First-principles data

Crystal  Symmetry  Case  Method  Remark  Result
ZnS  -  K migration by the interstitial mechanism, zinc-blende, charge +1  DFT-r2SCAN  The lowest form's or the saddle's largest moves, in the smaller cell and then in HSE06, add up to over 0.8 Å, so HSE06's value is less sure; this method missed its lab check  migration barrier (in all three dimensions) 0.28 eV
3C-carborundum  -  arsenic diffusing interstitially, charge state +1, unpaired electrons: 2  DFT-r2SCAN  If the spin changes on the way, to 0 unpaired electrons, the barrier in r2SCAN could be as low as 3.18 eV; If the spin changes on the way, to 0 unpaired electrons, the barrier in HSE06 could be as low as 3.10 eV; this method missed its lab check  migration barrier (in all three dimensions) 3.36 eV
bulk 2H-molybdenum(IV) sulfide  -  germanium diffusing interstitially, charge state +2  DFT-HSE06  r2SCAN's barrier changed by -0.16 eV from the smaller supercell to the larger, so it may not be converged in the cell's size  migration barrier (within the (0 0 1) plane) 1.26 eV
tetragonal tin(II) oxide  -  bromine diffusing interstitially, charge state -1  DFT-HSE06  The lowest form's or the saddle's largest moves, in the smaller cell and then in HSE06, add up to over 0.8 Å, so HSE06's value is less sure  migration barrier (within the (0 0 1) plane) 0.24 eV
ZrTi6Bi6  P6/mmm  Bi migration by the interstitial mechanism, path: the easiest  r2SCAN on a learned potential's paths  -  migration barrier 1.28 eV
C  Fd-3m  Ni migration by the interstitial mechanism, diamond-cubic, charge 0  DFT-r2SCAN  -  migration barrier (in all three dimensions) 0.42 eV
MgCu$_{2}$GeSe$_{4}$  I$\bar{4}$2m  copper diffusion via vacancies, ion charge: 1, path: the easiest  HSE06 on a learned potential's paths  -  migration barrier 0.97 eV
TiO2  P42/mnm  V migration by the interstitial mechanism, rutile, charge +5  DFT-r2SCAN  In r2SCAN a form with the displaced host atom further from the guest, or the host further rearranged, lies up to 0.3 eV below the lowest compact form  migration barrier (along [0 0 1]) 0.33 eV; upper bound on the migration barrier (in all three dimensions) 1.26 eV
rutile germanium oxide  -  molybdenum diffusing interstitially, charge state +2, unpaired electrons: 2  DFT-r2SCAN  -  migration barrier (along [0 0 1]) 1.86 eV; upper bound on the migration barrier (in all three dimensions) 2.32 eV
Al2O3  R-3c  S migration by the vacancy mechanism, corundum, on O's site, paired with a vacancy of O, charge 0  DFT-HSE06  At the highest saddle the closed shell isn't the lowest electronic state  migration barrier (within the (0 0 1) plane) 4.98 eV; top of the highest hop in which the guest moves 4.79 eV
bixbyite yttrium(III) oxide  -  molybdenum diffusing interstitially, charge state +2, unpaired electrons: 2  DFT-HSE06  If the spin changes on the way, to 4 unpaired electrons, the barrier in r2SCAN could be as low as 2.21 eV; If the spin changes on the way, to 4 unpaired electrons, the barrier in HSE06 could be as low as 2.28 eV  migration barrier (in all three dimensions) 2.74 eV
rock-salt rubidium iodide  -  iodine diffusion via vacancies, charge state +1  RPA+ on r2SCAN's orbitals  -  migration barrier (one hop, over the shortest distance, 5.23 Å) 0.67 eV
Ca6In2O  Fm-3m  Ca migration by the interstitial mechanism, path: the easiest  r2SCAN on a learned potential's paths  -  migration barrier 0.08 eV
polar orthorhombic hafnium dioxide  -  carbon diffusing interstitially, charge state +4  DFT-r2SCAN  -  migration barrier (along [0 0 1]) 0.84 eV; upper bound on the migration barrier (within the (0 1 0) plane) 1.71 eV; upper bound on the migration barrier (in all three dimensions) 2.42 eV
bulk 2H-tungsten(IV) selenide  -  vacancy-assisted diffusion of substitutional nitrogen on selenium sites, charge state -1  DFT-HSE06  -  migration barrier (within the (0 0 1) plane) 2.83 eV; top of the highest hop in which the guest moves 2.83 eV
ZnSe  F-43m  S migration by the vacancy mechanism, zinc-blende, on Se's site, paired with a vacancy of Se, charge 0  DFT-r2SCAN  -  migration barrier (in all three dimensions) 2.42 eV